Simulation summary

| crystal | symmetry | case | theory | remark | surface energy σ [J/m²] |
|---|---|---|---|---|---|
| trigonal MgSr2S3 | No. 164 | (10-10) slab, 10.5 Å film | DFT-PBEsol | - | 0.95 |
| trigonal NiCoMo | No. 156 | (11-20) slab, 3.9 Å film | rev-vdW-DF2+SOC | doubtful: it includes the strain energy of another functional's geometry | 2.45 |
| tetragonal Zn3Zr2Hf | No. 123 | (110) slab, 4.6 Å film | DFT-r2SCAN | doubtful: the cell's symmetry or starting geometry may have kept it from a lower structure | 1.91 |
| orthorhombic FeN2 | No. 58 | (010) slab, 4.6 Å film | DFT-PBEsol | - | 1.16 |
| half-Heusler ScNiSb | F-43m | (110) surface, 6.4 Å film | PET-OMat-S (machine-learned potential) | - | 1.34 |
| orthorhombic CoTi3 | No. 44 | (100) slab, 4.3 Å film | SevenNet-0 (machine-learned potential) | doubtful | 2.03 |
| hexagonal Pd2La2SiAs | No. 187 | (11-20) slab, 4.3 Å film | r2SCAN+SOC | doubtful: it includes the strain energy of another functional's geometry | 1.24 |
| ScNiGe | Pnma | (010) surface, 4.0 Å film | SCAN+rVV10 | doubtful: it includes the strain energy of another functional's geometry | 2.00 |
| orthorhombic TaLa2N3O | No. 71 | (100) slab, 5.9 Å film | HISS | doubtful: it includes the strain energy of another functional's geometry | 1.65 |
| CoCu | P4/nmm | (100) surface, 3.6 Å film | MACE-MPA-0 (machine-learned potential) | - | 1.84 |
| tetragonal HfSc2Ge2 | No. 127 | (100) slab, 7.1 Å film | AM05 | doubtful: it includes the strain energy of another functional's geometry | 2.06 |
| monoclinic GaAgSTe | No. 9 | (010) slab, 8.4 Å film | r2SCAN+SOC | doubtful: it includes the strain energy of another functional's geometry | 0.34 |
| cubic Sr | No. 229 | (111) slab, 10.8 Å film | PET-OMAD-S (machine-learned potential) | - | 0.39 |
| Zr2MoSi6 | C222 | (001) surface, 20.0 Å film | DFT-r2SCAN | - | 1.68 |
| tetragonal Pd2LaGeSb | No. 129 | (110) slab, 4.5 Å film | r2SCAN+SOC | doubtful: it includes the strain energy of another functional's geometry | 1.01 |
| orthorhombic Sr3GeO | No. 62 | (001) slab, 14.1 Å film | DFT-PBEsol | doubtful: the cell's symmetry or starting geometry may have kept it from a lower structure | 0.63 |
| TaNb2C3 | P4/nmm | (100) surface, 6.3 Å film | HISS+SOC | doubtful: it includes the strain energy of another functional's geometry | 3.64 |
| MgB4 | Pnma | (001) surface, 11.1 Å film | optB86b-vdW | doubtful: it includes the strain energy of another functional's geometry | 2.52 |
| orthorhombic Al2FeMn | No. 63 | (110) slab, 8.1 Å film | DFT-PBEsol | - | 2.00 |
| orthorhombic TaTi | No. 65 | (100) slab, 9.3 Å film | DFT-HSE06 | doubtful: it includes the strain energy of another functional's geometry | 2.25 |
| AgCu2GaS4 | Pmn21 | (010) surface, 12.7 Å film | r2SCAN+SOC | doubtful: it includes the strain energy of another functional's geometry | 0.53 |
| tetragonal Ga3VNb4 | No. 140 | (101) slab, 6.7 Å film | BEEF-vdW | doubtful: it includes the strain energy of another functional's geometry | 2.21 |
| CuIrS2 | R-3m | (11-20) surface, 7.1 Å film | HSE12s | doubtful: it includes the strain energy of another functional's geometry | 1.13 |
| orthorhombic Sn2AuPd8 | No. 71 | (001) slab, 17.9 Å film | DFT-HSE06 | doubtful: it includes the strain energy of another functional's geometry | 1.44 |
| SnSi3C2Ge2 | Fmm2 | (110) surface, 4.9 Å film | DFT (LDA) | doubtful: it includes the strain energy of another functional's geometry | 0.76 |
| orthorhombic PtRu6Nb5 | No. 71 | (001) slab, 6.3 Å film | r2SCAN+SOC | doubtful: it includes the strain energy of another functional's geometry | 2.72 |
| monoclinic NiRhY3 | No. 11 | (010) slab, 3.9 Å film | PET-OMat-S (machine-learned potential) | - | 0.88 |
| monoclinic PtZr2Ge | No. 11 | (010) slab, 7.8 Å film | DFT-PBEsol | - | 1.92 |
| rhombohedral Au3Sc4Ge | No. 166 | (10-10) slab, 6.8 Å film | DFT-HSE06 | doubtful: it includes the strain energy of another functional's geometry | 1.27 |
| AuAgCuIn3 | C2/m | (110) surface, 14.1 Å film | GAM | doubtful: it includes the strain energy of another functional's geometry | 0.65 |
| orthorhombic SnPb2S3 | No. 59 | (110) slab, 11.7 Å film | PET-MAD-S 1.6 (machine-learned potential) | - | 0.21 |
| cubic Te | No. 221 | (001) slab, 9.5 Å film | DFT-HSE06 | doubtful: it includes the strain energy of another functional's geometry | 0.12 |